DFT results

[HSE] tetragonal AgCuSb(100) [P4/nmm], 12.5 Å film (remark: doubtful: it includes the strain energy of another functional's geometry): surface energy γ = 0.65 J/m^2
[GGA-PBEsol] tetragonal Mg₂LaSnGe(100) [I4mm], 11.0 Å film: surface energy γ = 1.07 J/m^2